DFT results

Compound & Symmetry & Case & Method & Bulk elastic modulus [GPa] & lab value \\
\hline
rock-salt TaC & Fm-3m & - & MS2 & 348 & bulk modulus 330 GPa \\
cubic Rb3Bi & - & - & GGA-PBEsol & 11 & - \\
NiPb2 & Pnnm & - & GGA-PBE & 47 & - \\
lutetium niobate & Cmmm & - & SevenNet-l3i5 (machine-learned potential) & 179 & - \\
TiN & Fm-3m & on the lattice of HfN & GGA-PBE & 106 & unstrained TiN (cubic, Fm-3m): bulk modulus 325 GPa \\
CuIr & P4/mmm & - & SevenNet-l3i5 (machine-learned potential) & 218 & - \\
ordered In0.5Al0.5P0.5Sb0.5 & Pmm2 & - & DFT-LDA & 63 & - \\
Hf2Zr3Pb & P-6m2 & - & PET-OMat-S (machine-learned potential) & 93 & - \\
bcc iron & Im-3m & - & EAM (force field) & 166 & bulk modulus 170 GPa (α) \\
SnC & R-3m & - & DFT-LDA & 111 & - \\
tin arsenide & Fm-3m & at the lattice parameters of SnP & AM05 & 114 & - \\
Lu6ZnSnC2 & P4/mmm & - & PET-MAD-S 1.6 (machine-learned potential) & 97 & - \\